Simulation summary

Cd$_2$SnSSe$_2$ (space group No. 156), constrained to the Cd$_2$ZnSSe$_2$ lattice / DFT (PBEsol) / computed energy gap 0.40 eV
Rb$_2$MoCl$_4$Br$_2$ (space group No. 139) / BEEF-vdW / computed energy gap 0.00 eV
Na2CaGeCl6 (space group R3), -0.75% biaxial strain in the (0001) plane / DD-PBE0 / computed energy gap 6.26 eV
Ir-Li compound Ir$_3$Li (space group No. 123), constrained to the Ir$_3$Zn lattice / MN12-SX / computed energy gap 0.00 eV
Cs$_2$HgGeSe$_4$ (space group No. 82) / DFT (r2SCAN) / computed energy gap 1.43 eV
Zn$_2$Cd$_3$S$_2$Te$_3$ (space group No. 44) / DFT (r2SCAN) / computed energy gap 1.00 eV
ordered Ge$_{0.2}$Si$_{0.8}$ (space group No. 119), 1 GPa / hybrid DFT (HSE06) / computed energy gap 1.04 eV [observed: Ge0.2Si0.8 (alloy, amorphous): optical gap 1.62 eV (film, hydrogenated (a-Si1-xGex:H), glow discharge)]
Cu$_3$VS$_2$Te$_2$ (space group No. 35) / DFT (PBEsol) / computed energy gap 0.50 eV
wurtzite beryllium sulfide / rVV10 / computed energy gap 3.72 eV [observed: BeS (F-43m): band gap 5.5 eV]
half-Heusler CuMgBi (space group F-43m) / M06-SX / computed energy gap 0.00 eV
RuNi2Cu (space group P-6m2), -2.25% uniaxial strain along [1-100], other dimensions held / HISS / computed energy gap 0.00 eV
Ti-Cu compound Ti$_3$Cu$_2$ (space group No. 139), constrained to the Zr$_3$Cu$_2$ lattice / DFT (PBEsol) / computed energy gap 0.00 eV
TlGaSSe (space group No. 186) / sX-LDA / computed energy gap 0.53 eV
Zn$_2$PbSeS$_3$ (space group No. 8), constrained to the Zn$_2$SnSeS$_3$ lattice / r2SCAN+SOC / computed energy gap 0.75 eV
sodium beryllium antimonide (NaBeSb) (space group No. 129), constrained to the NaBeAs lattice / DFT (PBEsol) / computed energy gap 0.30 eV
gallium carbide (Ga$_4$C$_3$) (space group No. 166) / r2SCAN0 / computed energy gap 2.08 eV
barium iron rhodium phosphide (BaFeRhP$_2$) (space group No. 119), [001] axis strained uniaxially by -0.5% / hybrid DFT (HSE06) / computed energy gap 0.00 eV
hafnium thorium chloride (HfThCl$_8$) (space group No. 119) / CAM-B3LYP+SOC / computed energy gap 7.59 eV
InAl$_2$B$_2$N$_5$ (space group No. 44), [001] axis strained uniaxially by -3% / TPSS / computed energy gap 2.38 eV
In4N3P (space group Cm) / DFT (PBEsol) / computed energy gap 0.00 eV
beta-lead(II) oxide, +0.5% (100) biaxial strain / GLLB-SC / computed energy gap 3.86 eV [observed: unstrained PbO (massicot, Pbcm): band gap 2.8 eV]
BaCaBiH (space group P-6m2) / r2SCAN+rVV10 / computed energy gap 0.94 eV
ordered ZrIn$_{0.5}$Al$_{0.5}$ (space group No. 123), biaxially strained by +1% in the (100) plane, cell otherwise fixed / HISS / computed energy gap 0.00 eV
K$_3$Na$_3$Sb$_2$AsH$_3$ (space group No. 146) / DFT (r2SCAN) / computed energy gap 1.27 eV